{"formula": "zinc oxide (ZnO)", "case": "Na incorporated on the Zn sublattice, site fraction 1/18", "xc": "DFT-HSE06", "calculated widest DOS gap near the Fermi level EF [eV]": 2.553, "calculated electronic gap between occupied and empty levels [eV]": 0.000, "measured": "undoped ZnO (wurtzite, P63mc): band gap 3.2 eV"}